DFT results

| compound | symmetry | system | method | remark | result |
|---|---|---|---|---|---|
| Sc₂SbS(112̄0) surface | No. 160 | 7.4 Å thick film | LDA | - | density of states within about 0.2 eV of the Fermi level 0.498 states/eV per atom |
| TiMo₃(010) surface | No. 65 | 6.7 Å thick film | HSEsol | - | density of states within about 0.2 eV of the Fermi level 1.003 states/eV per atom |
| Pt₃Pd₂ | - | (110) surface slab, film thickness ~8 Å, {100}-oriented with respect to the parent cubic axes, Ni in place of the outermost Pd | GGA-PBEsol | - | density of states within about 0.2 eV of the Fermi level 1.862 states/eV per atom; spin polarisation near the Fermi level -18.81 %; largest spin moment on one atom 0.796 μB |
| Hf₂Co₃Ge(101̄0) surface | No. 194 | 8.6 Å thick film | r²SCAN | - | density of states within about 0.2 eV of the Fermi level 0.940 states/eV per atom |
| CaMg₅Y₄(101) surface | No. 123 | 11.1 Å thick film | r²SCAN | - | density of states within about 0.2 eV of the Fermi level 1.138 states/eV per atom |
| Co4Pt | I4/m | (110) surface, 4.0 Å film | HSE | - | density of states within about 0.2 eV of the Fermi level 0.257 states/eV per atom; spin polarisation near the Fermi level -20.32 %; largest spin moment on one atom 2.154 μB |
| Pt₆Cu₅Al(010) surface | No. 65 | 11.7 Å thick film | r²SCAN | - | density of states within about 0.2 eV of the Fermi level 0.473 states/eV per atom |
| LaYS₂(112̄0) surface | No. 166 | 3.9 Å thick film | GGA-PBEsol | doubtful | density of states within about 0.2 eV of the Fermi level 1.064 states/eV per atom |
| MgRh₄Ge₆(001) surface | No. 121 | 13.6 Å thick film | optPBE-vdW | - | density of states within about 0.2 eV of the Fermi level 0.350 states/eV per atom |
| Mn₃Al₂B₂(100) surface | No. 65 | 4.3 Å thick film | r²SCAN | - | density of states within about 0.2 eV of the Fermi level 0.451 states/eV per atom; spin polarisation near the Fermi level 5.35 %; largest spin moment on one atom 4.119 μB |
| Ir₃Rh₂ | No. 139 | - | OFR2 | - | density of states within about 0.2 eV of the Fermi level 1.076 states/eV per atom |
| Ni₂InGa₂ | - | (101̄0) surface slab, about 11 Å thick, orientation given in the ordered crystal's axes, with zinc in place of the outermost gallium | MVS | - | density of states within about 0.2 eV of the Fermi level 0.452 states/eV per atom |
| Fe2Zr3Si4 | C2/m | (010) surface, 7.8 Å film | HISS | - | density of states within about 0.2 eV of the Fermi level 0.293 states/eV per atom; spin polarisation near the Fermi level -11.30 %; largest spin moment on one atom 2.877 μB |
| Ag₃Sn(100) surface | No. 139 | 8.4 Å thick film | MS0 | doubtful: the k-mesh, or the interpolation on it, may be too coarse | density of states within about 0.2 eV of the Fermi level 0.412 states/eV per atom |
| Ti₆CuTe₂(101̄0) surface | No. 189 | 18.3 Å thick film | LDA | - | density of states within about 0.2 eV of the Fermi level 1.222 states/eV per atom |
| LaZn2GaGe | Imm2 | (010) surface, 4.3 Å film | HSE | - | density of states within about 0.2 eV of the Fermi level 0.800 states/eV per atom |
| PtSbAs(110) surface | No. 14 | 8.8 Å thick film | r2SCAN+SOC | - | density of states within about 0.2 eV of the Fermi level 0.335 states/eV per atom |
| ordered Mg₀.₂Zn₀.₈Pt | No. 123 | - | SCAN+rVV10 | - | density of states within about 0.2 eV of the Fermi level 0.204 states/eV per atom |
| Zr₂Sn | - | (100) surface slab, ca. 8 Å thick, outermost tin exchanged for lead | HSE | - | density of states within about 0.2 eV of the Fermi level 0.973 states/eV per atom |
| IrNi | I41/amd | - | GGA-PBEsol | - | density of states within about 0.2 eV of the Fermi level 1.091 states/eV per atom; mean Fermi velocity 3.473 10⁵ m/s |
| Ta₃Au₂ | No. 139 | - | LDA | - | density of states within about 0.2 eV of the Fermi level 0.622 states/eV per atom |
| YRhPdZn | F-43m | (110) surface, 11.4 Å film | r2SCAN+D3(BJ)-ATM | - | density of states within about 0.2 eV of the Fermi level 0.407 states/eV per atom |
| Y3Pt2Ni | P21/m | (010) surface, 8.7 Å film | GGA-PBEsol | - | density of states within about 0.2 eV of the Fermi level 0.675 states/eV per atom |
| Sr2NiCu | R3m | (11-20) surface, 6.2 Å film | r2SCAN+rVV10 | - | density of states within about 0.2 eV of the Fermi level 0.813 states/eV per atom |